First-principles data

[HSE06] Ge dangling bond (backed by two O and one Ge) with P in place of the Ge near the interface of GeO2 on Ge(001) (model 2), 1.2 Å into the amorphous GeO2 from interface 1 (remark: one site in one model; one charge is only metastable; the defect moves or rebonds away from this site; its depth differs with its charge; this method missed its lab check): energy of the +1/0 charge transition level above the valence-band maximum of germanium = -0.07 eV